Calculated properties

PBEsol predicts that a slab model of the (110) surface of PtCuAl (roughly 8 angstroms thick) has an a of 4.098 Å, a unit-cell parameter b of 5.796 Å, a mean distance to the closest neighbouring atom of 2.457 Å and a thickness excluding van der Waals radii of 6.202 Å.